Computed values

1. aluminum nitride, Sc–O complex (Sc$_{Al}$–O$_{N}$), charge 0, spin 1/2, about C1 symmetry, nucleus: Al with 4 N at 1.87 to 1.90 Å, 5.31 Å from the atom with the most spin: r2SCAN on HSE06 geometries ²⁷Al nuclear quadrupole coupling constant (NQCC) 2.09 MHz, ∫(ρ↑ − ρ↓) dV over the atom's Voronoi cell 0.011 electrons
2. corundum (aluminum oxide), Li substituting for Al (Li$_{Al}$), charge -1, spin 1/2, about C1 symmetry, nucleus: Al with 6 O at 1.83 to 1.97 Å, 1.87 Å from the atom with the most spin: DD-PBE0 on HSE06 geometries ²⁷Al nuclear quadrupole coupling constant (NQCC) -2.37 MHz, ∫(ρ↑ − ρ↓) dV over the atom's Voronoi cell -0.008 electrons